DFT results

With RPBE//r²SCAN+rVV10, we obtain for the reaction N-H* + BCl3 → N-BCl2* + HCl (first ligand exchange) on β-Si3N4(0001) with 6.0 NH2 and 6.0 NH per nm² (1.50 nm² cell) (remark: r2SCAN+rVV10 missed its lab check on barriers; the saddle may be that of another motion) an activation barrier (from the adsorbed state) of 0.73 eV, a transition-state energy (relative to the separated reactants) of 0.15 eV and a reverse barrier (from the adsorbed products) of 0.22 eV.
With r²SCAN+rVV10, we obtain for the reaction Mo(C6H6)2 → Mo(C6H6)* + C6H6 at a full inhibitor layer of bis(dimethylamino)dimethylsilane (bound by SiMe2(NMe2)2 + H* → SiC4H12N* + C2H7N; 1.8 per nm²), less one molecule per cell, on amorphous Al₂O₃ film surface with an areal OH density of 7.2/nm² (1.11 nm² cell) (remark: not checked against measurements; from a constrained structure, not a true saddle; one patch of a glass that a learned potential made; the slab has a lower form; the true top may be higher) an activation barrier (from the adsorbed state) of 1.03 eV.
Calculations on the reaction AsH2C(CH3)3(g) → AsHC(CH3)3* + H* (dissociative adsorption) at neighbouring atoms of two dimers in one row (bare Ge and bare Ge) on clean Si(001)-2×1 (2.36 nm² cell) with rev-vdW-DF2//r²SCAN+rVV10 (remark: r2SCAN+rVV10 missed its lab check on barriers; the path was followed in a higher electronic state) yield an activation barrier (from the adsorbed state) of 0.62 eV, a transition-state energy (relative to the separated reactants) of -0.52 eV and a reverse barrier of 0.85 eV.
With r²SCAN+rVV10, we obtain for the reaction H2S(g) → SH* + H* (dissociative adsorption) at two neighbouring rebonded atoms at a step's foot (bare Si and bare Si) on otherwise H-saturated Si(001)(2×1) containing rebonded SB steps (4.73 nm² cell) (remark: this method missed its lab check on barriers; a lower path may exist; the saddle may be that of another motion) an activation barrier (from the adsorbed state) of 0.02 eV, a transition-state energy (relative to the separated reactants) of -0.55 eV and a reverse barrier of 2.32 eV.
With rev-vdW-DF2//r²SCAN+rVV10, we obtain for the reaction HfCl4 → HfCl3* + Cl* (dissociative adsorption) on bare m-HfO₂(1̄11) (1.31 nm² cell) (remark: r2SCAN+rVV10 missed its lab check on barriers; a lower path may exist) an activation barrier (from the adsorbed state) of 0.74 eV, a transition-state energy (relative to the separated reactants) of -2.15 eV and a reverse barrier of 0.41 eV.
Calculations on the etch step (*O)2SiF2 + Cl2(g) → (*O)SiClF2 + *OCl (Cl2 breaking the Si-O back bond; once the site has reacted with 1 HF) on amorphous SiO2 with 1.4 free OH per nm² (at the Si that starts bonded to F at 1.58, F at 1.58, O at 1.59 and O at 1.60 Å, whose 1.59 Å bond breaks, 1.45 nm² cell) with HSE06-D3(BJ)//r²SCAN+rVV10 with a CCSD(T) cluster correction (remark: r2SCAN+rVV10 missed its lab check on barriers; a lower path may exist; one patch of a glass that a learned potential made; one site of one small amorphous model; the surface is metastable, as it has a lower form) yield an activation barrier (from the adsorbed state) of 3.63 eV, a transition-state energy (relative to the separated reactants) of 3.24 eV, a reverse barrier of 1.94 eV and an overall barrier (largest rise from any state to a later one) of 3.63 eV.
With r²SCAN+rVV10, we obtain for the reaction Al-O + H2O → Al-OH + H-O of one molecule with one Al-O bond in amorphous phase of Al₂SiO₅ (at the bond with the lowest transition state found) (remark: barely checked against measurements; a learned potential made the glass; probably about 0.2 eV too low, to judge by coupled cluster on molecules; the search is unsure in glasses with a metal; a higher saddle may lie on the way) an activation barrier (from the molecule's lowest state beside the bond) of 0.55 eV.
Calculations on the reaction [C5H4N]* + Mo(PhEt)2 → [C5H4N]Mo(PhEt)* + PhEt (Mo(PhEt)2 = bis(ethylbenzene)molybdenum) at a full inhibitor layer of pyridine (bound by pyridine → C5H4N* + ½ H2; 4.5 per nm²) on bare TiN(100) surface (1.78 nm² cell) with optB88-vdW//r²SCAN+rVV10 (remark: not checked against measurements; from a constrained structure, not a true saddle; its electronic state is in doubt) yield an activation barrier (from the adsorbed state) of 6.07 eV.
With rev-vdW-DF2//r²SCAN+rVV10, we obtain for the reaction O-H* + Mo(cht)(CO)3 → O-Mo(CO)3(cht·H)* (Mo(cht)(CO)3 = tricarbonyl(cycloheptatriene)molybdenum) on amorphous Ta2O5 with 4.7 OH per nm² (1.27 nm² cell) (remark: r2SCAN+rVV10 missed its lab check on barriers; one patch of a glass that a learned potential made; the saddle may be that of another motion; the slab has a lower form) an activation barrier (from the adsorbed state) of 1.14 eV and a transition-state energy (relative to the separated reactants) of -0.08 eV.
Calculations on the reaction Ga(C2H5)3(g) → Ga(C2H5)2* + C2H5* (dissociative adsorption; Ga(C2H5)2 goes to the P atom and C2H5 to the In atom) at the two atoms of one dimer (bare In and bare P) on clean InP(001)-2×4 with mixed dimers (2.77 nm² cell) with RPBE//r²SCAN+rVV10 (remark: r2SCAN+rVV10 missed its lab check on barriers; a lower path may exist) yield an activation barrier (from the adsorbed state) of 0.26 eV, a transition-state energy (relative to the separated reactants) of 0.27 eV and a reverse barrier of 0.72 eV.
Calculations on the ligand transfer F* + Si(CH3)4 → CH3* + SiF(CH3)3, which hands CH3 to a top Hf atom (originally bonded to 6 F) on amorphous-phase HfF₄ (1.39 nm² cell) with ωB97M-V//r²SCAN+rVV10 (remark: r2SCAN+rVV10 missed its lab check on barriers; one site of one small amorphous model; the barrier may be largely the molecule's release from another site) yield an activation barrier (from the adsorbed state) of 1.33 eV, a transition-state energy (relative to the separated reactants) of 0.80 eV, a reverse barrier (from the adsorbed products) of 1.21 eV and an overall barrier (largest rise from any state to a later one, desorption included) of 1.33 eV.
With rev-vdW-DF2//r²SCAN+rVV10, we obtain for the reaction H2O → OH* + H* (dissociative adsorption) on clean (110) surface of Mo (1.12 nm² cell) (remark: r2SCAN+rVV10 missed its lab check on barriers) an activation barrier (from the adsorbed state) of 0.37 eV, a transition-state energy (relative to the separated reactants) of -0.31 eV and a reverse barrier of 1.78 eV.